Compound  Case  Theory  Remark  Stable charge from the valence band maximum to the conduction band minimum of Si₀.₂₅Ge₀.₇₅ [e]
Ge dangling bond (backed by two Ge and one Si) with added OH near the interface of SiO2 on relaxed Si0.25Ge0.75(001)  Si₀.₂₅Ge₀.₇₅ side of interface 2, d = 0.5 Å  r²SCAN  one site in one model; shallow levels aren't counted; a lower structure may be missing  0.00